Computed values

Formula	Symmetry	Case	Method	Remark	Result	experiment
YNiSiH	P4/nmm	-	r2SCAN	-	V/N 13.7 Å^3/atom	-
marcasite-type RuP2	Pnnm	-	HSE06	-	calculated band-gap energy 1.06 eV	optical gap = 0.8 eV (300 K, direct)
UIr2Si2	I4/mmm	spin-restricted	r2SCAN	-	density ρ 14.05 g/cm^3; cohesive energy per atom 6.64 eV per atom; D(EF) 1.061 per eV per atom	-
GaSb doped to 10^18.83 cm⁻³ with zinc, grown at 400 °C in 10^−1 bar of hydrogen with the anion chemical potential a fraction 0.6 of the way from the anion-poor to the anion-rich limit, and subsequently annealed at 400 °C	-	-	HSE (33% exact exchange) defect energies in mass action	an upper limit	log10 of the compensating charge density in cm⁻³ 12	-